Calculated properties

Within PBEsol0, CuZn2As2O8 (P-1) is found to have a theoretical Eg of 4.56 eV.
The (11-20) surface plane of Li₂CuAlAs₂ (R3m, #160) (4.1 Å thick film) was studied in GGA-PBE, where its electron affinity (EA) equals 2.42 eV.
Fe on the vanadium site in VSiC₂ (R3m, #160) (1 of 7 replaced) was studied in r²SCAN, where its DOS within ~0.4 eV of EF equals 0.365 states/eV per atom, its near-EF spin polarization equals -24.54 %, its total spin magnetic moment of the cell equals 1.856 μB and its largest local magnetic moment (spin contribution) equals 2.798 μB.
Within LAK, Pb on the Na site in NaMgBO₃ (C2/c, #15) (1 of 6 replaced) is found to have a total spin magnetic moment of the cell of 1 μB and a largest local magnetic moment (spin contribution) of 0.290 μB.
Within GGA-PBE, a neutral Cu interstitial in AlAs (I-4m2) (under +1.5% of biaxial strain in the (001) plane, 32-atom cell) is found to have a largest atomic shift in the host crystal of 0.081 Å.
Cu₂Al₃ (P-3m1, #164) was studied in EAM (force field), where its average volume per atom equals 16.0 A^3/atom.
Within PBE0, ordered Hf₀.₅Ti₀.₅O₂ (I-4m2, #119) is found to have a theoretical Eg of 4.48 eV. Experiment gives Hf0.5Ti0.5O2 (orthorhombic, Pbcn) an optical gap of 3.42 eV (film, annealed, indirect allowed transition, XPS Hf:Ti 0.38:0.62, optical absorption).
Li4Cd2SiGeO8 (Pm) was studied in DFT-LDA, where its me* equals 0.37 m₀.
A film with its surfaces parallel to the (0001) planes of Si₃N₄ (ca. 7 Å thick, outermost nitrogen exchanged for phosphorus) was studied in HSE06@PBE, where its electron affinity (EA) equals 3.91 eV.
Within GGA-PBE, a film with its surfaces parallel to the (001) planes of VC (around 8 Å in thickness) is found to have a DOS within ~0.2 eV of EF of 0.600 states/eV per atom.
Within DFT-LDA, the (10-10) surface plane of Ca₂NH (P-3m1, #164) (12.0 Å thick film) is found to have an electron affinity (EA) of 1.59 eV.
A neutral vacant Sn site (site 3 of 3) in ordered Sn₀.₃₇₅Si₀.₁₂₅Ge₀.₅ (Cm, #8) (32-atom host supercell) was studied in WC (remark: doubtful), where its total spin magnetic moment of the cell equals 0.324 μB and its largest local magnetic moment (spin contribution) equals 0.081 μB.